Computed values

Formula, Space group, Case, Method, Ionization potential [eV], measured
(10-14)-oriented calcite-type GaBO3 surface, "R-3c, rhombohedral", -, r2SCAN, 7.77, -
CuGaGeTe4, I-4, (100) surface, r2SCAN, 4.71, -
(100)-oriented orthorhombic La2CoO4 surface, -, -, r2SCAN, 3.93, -
(0001)-oriented Bi2MgTe4 surface, "R-3m, rhombohedral", -, r2SCAN+rVV10, 5.42, -
(100)-oriented defect chalcopyrite CdAl2Te4 surface, -, -, r2SCAN+rVV10, 5.61, -
(110)-oriented Nb2O5 surface, "Cmmm, orthorhombic", -, r2SCAN, 6.66, Nb2O5 (phase not stated): ionisation energy 7.79 eV
(001)-oriented CuIn2AsTe2 surface, "I-4m2, tetragonal", -, r2SCAN+rVV10, 4.89, -
(010)-oriented Li2MnGeO4 surface, "Pmn21, orthorhombic", -, r2SCAN+U, 5.12, -